At the r2SCAN+rVV10 level, CdSnGeAsP [P1] shows a net magnetic moment μ of 0.0 μ_B/atom.

At the HSE level, MnGa₂Se₄ [I4̄] shows an enthalpy of formation of -0.8 eV atom⁻¹.